Relaxed structures from a DFT study of N on O's site next to Sb on Sn's site in SnO2 (P42/mnm)

They can include metastable forms, forms that only their symmetry keeps from distorting, and reference structures, such as a clean host or a free molecule. Many lattices were held, and may come from another functional. Learned potentials proposed many of the starting structures, and made any amorphous part.

A supercell with the defect (1 N, 79 O, 1 Sb and 39 Sn atoms, charge +1, net moment 1 μB), relaxed in HSE06:
120
Lattice="9.5191 -4.7596 -6.4013 -4.7596 -9.5191 6.4013 -9.5191 4.7596 -6.4013" pbc="T T T"
O 0.921 -0.924 -11.206
O 1.475 -3.286 -9.602
O -1.461 -1.465 -9.609
Sn 0.001 -0.001 -9.602
O -3.31 1.466 -9.601
O -3.798 -5.726 -7.997
O -0.914 -3.828 -8.007
O 3.843 -3.831 -8.002
Sn -2.377 -2.371 -8.002
Sn 2.397 -2.363 -8.002
O -3.837 -0.922 -8.002
O 0.925 -0.92 -8.001
O -5.682 0.924 -8
O -1.452 -6.211 -6.474
N -3.303 -8.066 -6.448
O 3.299 -6.215 -6.4
Sn 4.76 -4.761 -6.402
Sn -4.768 -4.748 -6.391
Sn 0.026 -4.733 -6.41
O -3.302 -3.313 -6.41
O 1.469 -3.282 -6.401
O 6.22 -3.304 -6.401
O -6.215 -1.463 -6.401
O -1.456 -1.462 -6.396
Sn -4.759 -0.001 -6.401
Sn -0.001 -0.004 -6.401
O -8.061 1.462 -6.396
O -3.304 1.462 -6.401
O -5.687 -8.604 -4.803
O -0.915 -8.584 -4.811
O 3.834 -8.604 -4.806
Sn 7.119 -7.159 -4.792
Sn -7.14 -7.143 -4.803
Sn -2.361 -7.122 -4.777
Sn 2.38 -7.137 -4.803
O -3.833 -5.685 -4.812
O 0.909 -5.689 -4.811
O 5.678 -5.688 -4.799
O -0.931 -3.853 -4.812
O -5.69 -3.842 -4.795
O 3.841 -3.833 -4.801
Sn -7.143 -2.376 -4.799
Sn -2.387 -2.388 -4.804
Sn 2.394 -2.368 -4.799
O -8.614 -0.928 -4.792
O -3.838 -0.925 -4.803
O 0.937 -0.904 -4.79
O -5.679 0.928 -4.805
Sn -7.128 2.391 -4.804
O -1.45 -10.961 -3.205
Sn 0.008 -9.513 -3.197
Sn 4.75 -9.522 -3.211
O -3.298 -8.06 -3.195
O 1.464 -8.061 -3.2
O 6.213 -8.082 -3.187
O -6.222 -6.22 -3.201
O -1.451 -6.21 -3.198
O 3.304 -6.221 -3.201
Sn -9.511 -4.76 -3.211
Sn -4.768 -4.768 -3.198
Sn 0.009 -4.751 -3.202
Sn 4.759 -4.759 -3.201
O -8.074 -3.295 -3.195
O -3.311 -3.318 -3.21
O 1.465 -3.299 -3.209
O -6.22 -1.455 -3.205
O -1.467 -1.477 -3.202
Sn -9.49 0.031 -3.196
Sn -4.76 0.001 -3.202
Sn -0.016 -0.02 -3.196
O -3.303 1.459 -3.204
O -10.986 -1.465 -3.149
Sn 2.373 -11.903 -1.601
O 0.929 -10.437 -1.599
O -5.685 -8.601 -1.6
O -0.916 -8.588 -1.601
O 3.85 -8.619 -1.601
Sn -7.143 -7.144 -1.601
Sn -2.382 -7.142 -1.597
Sn 2.383 -7.136 -1.601
O -8.61 -5.662 -1.601
O -3.839 -5.688 -1.601
O 0.925 -5.677 -1.6
O -10.477 -3.793 -1.598
O -5.686 -3.841 -1.602
O -0.925 -3.841 -1.602
Sb -11.878 -2.36 -1.621
Sn -7.132 -2.376 -1.602
Sn -2.403 -2.404 -1.607
Sn 2.381 -2.386 -1.601
O -8.587 -0.911 -1.606
O -3.843 -0.93 -1.602
O 0.91 -0.943 -1.608
O -1.45 -10.961 0.003
O 3.326 -10.992 -0.005
Sn 0.006 -9.51 -0.003
O -3.303 -8.065 0.004
O 1.463 -8.059 -0.001
O -10.984 -6.187 -0.009
O -6.223 -6.22 -0.001
O -1.458 -6.216 0.004
Sn -9.5 -4.762 0.011
Sn -4.766 -4.769 -0.004
Sn 0.001 -4.756 0
O -8.068 -3.296 -0.006
O -3.312 -3.32 0.003
O -1.483 -1.494 0.001
Sn -0.058 -0.059 -0.005
O 0.928 -10.434 1.594
O -5.664 -8.59 1.61
O -0.923 -8.582 1.608
Sn -7.137 -7.144 1.602
Sn -2.382 -7.142 1.585
O -8.589 -5.679 1.606
O -3.832 -5.693 1.608
O -0.936 -3.856 1.612
O -1.456 -10.959 3.209
O -3.276 -8.039 3.247
O -6.205 -6.226 3.206
O -5.702 -8.616 4.792
